DFT results

| Formula | Case | Method | Remark | Result |
|---|---|---|---|---|
| SiC (polytype 4H, P63mc) with 7.6×10²⁰ cm⁻³ of O impurities at 1.56% occupancy of the C sublattice | periodic array of neutral dopants, site beside 4 Si (quasi-cubic), at the undoped r2SCAN lattice, second-lowest competing form, site symmetry m | DFT (r2SCAN) | not checked against measurements | energy relative to the preferred form with site symmetry m 0.18 eV; average O nearest-neighbor distance 2.020 angstrom; min. NN distance of O 1.791 angstrom; longest first-neighbour distance around the oxygen atom 2.627 angstrom; displacement of the O atom from its ideal lattice site 0.57 angstrom |
| Zn-site-doped ZnO (P63mc, [P]/([P]+[Zn]) = 2.78%, N_P = 1.2×10²¹ cm⁻³) | periodic array of neutral dopants, at the undoped r2SCAN lattice, second-lowest competing form, site symmetry 3m | DFT (r2SCAN) | not checked against measurements | energy relative to the preferred form with site symmetry m 1.07 eV; average P nearest-neighbor distance 1.807 angstrom; min. NN distance of P 1.655 angstrom; longest first-neighbour distance around the phosphorus atom 1.858 angstrom; displacement of the P atom from its ideal lattice site 0.30 angstrom |
| MgZnO2 (Pmc21) with W on 6.25% of the Mg sites (1.3×10²¹ cm⁻³) | ordered alloy, periodic array of neutral dopants, at the undoped r2SCAN lattice, lowest competing form, site symmetry m | DFT (r2SCAN) | not checked against measurements | energy relative to the preferred form with site symmetry m 0.11 eV; average W nearest-neighbor distance 2.023 angstrom; min. NN distance of W 1.941 angstrom; longest first-neighbour distance around the tungsten atom 2.268 angstrom; displacement of the W atom from its ideal lattice site 0.38 angstrom; magnetic moment per dopant atom 2.82 μ_B |